Simulation summary

With rev-vdW-DF2, we obtain for the reaction MoF6* → MoF5* + F* on Si-terminated tetragonal MoSi2(112) precovered with 19.4 Mo per nm² (1.24 nm² cell) (remark: this method missed its lab check on clean surfaces' barriers; it binds differently on the clean surface; the clean surface's value is doubtful; further bonds break past the saddle) a ΔEa,app (covered − clean), with gas-phase reference states of -3.28 eV.